formula & symmetry & method & bulk modulus [GPa] \\
\hline
In$_{3}$AlP$_{4}$ & P$\bar{4}$3m & CHGNet 0.3.0 (machine-learned potential) & 42 \\
AlNiCoFe & P4mm & EAM (force field) & 130 \\
rhombohedral In2AlGaS6 & R3 & PBE+D3 & 80 \\
Rb$_{5}$CsO$_{6}$ & Imm2 & PBE+D3(BJ) & 27 \\